Calculated properties

TiIrIn (C2/m)
functional: r2SCAN
titanium electric field gradient (Vzz): 2.05 ×10²¹ V/m²
electric field gradient asymmetry η at the titanium nucleus: 0.11
unsigned quadrupole coupling constant (QCC) of Ti: 12.3 MHz
highest-frequency Ti NQR line: 2.62 MHz
indium electric field gradient (Vzz): -12.3 ×10²¹ V/m²
electric field gradient asymmetry η at the indium nucleus: 0.28

Ca3GeO4Cl2 (Pnma, no. 62)
functional: r2SCAN
CBM effective mass: 0.47 m0

LaPd2AsP (P4/nmm, no. 129)
functional: r2SCAN
formation energy: -1.0 eV atom⁻¹

chromium orthoniobate (CrNbO4) (I-4m2, no. 119)
functional: r²SCAN+U
m* of holes parallel to the (001) plane: 2.0 m0
hole eff. mass (c direction): 3.7 m0

Ni4Se3S (Pmn21)
functional: r2SCAN
average net Bader charge per Ni atom: 0.40 e
average net Bader charge per Se atom: -0.35 e
average net Bader charge per S atom: -0.56 e

Sr2BiAlO6 (Fm-3m, no. 225)
functional: r2SCAN
convex hull distance ΔE_hull: 36 meV atom⁻¹
E_coh per atom: 5.12 eV atom⁻¹
mass per unit volume: 6.72 g/cc
heat of formation with spin-orbit effects included: -2.422 eV atom⁻¹

LaNiAl (C2/m, no. 12)
functional: r2SCAN
compression modulus: 68 GPa

NaTi2Cl6 (C2/m, no. 12)
functional: r²SCAN+U
magnetic polarization J: 0.16 T